Computed values

Compound & Space group & System & Method & Relative energy E_rel (reference: Cmc21 ordering) [meV atom⁻¹] \\
\hline
AlTaO4 & P1 & Cm order with 62% unlike pairs & DFT (PBE) & -73.96 \\